Calculated properties

reaction Ir(hfac)(CO)2* → Ir(hfac)(CO)* + CO* on Ir(111) precovered with 4.3 C2H5 per nm², 1.61 nm² cell, hfac: hexafluoroacetylacetonate / harmonic transition-state theory on optB88-vdW//rev-vdW-DF2 (remark: the same calculation in rev-vdW-DF2 missed its lab check on clean surfaces' barriers; any barrier to entering the layer is left out; may be too fast, as any rise to the separated fragments isn't counted) / log10 of the reaction probability per collision from the gas (300 °C, if the layer doesn't block it) 0.0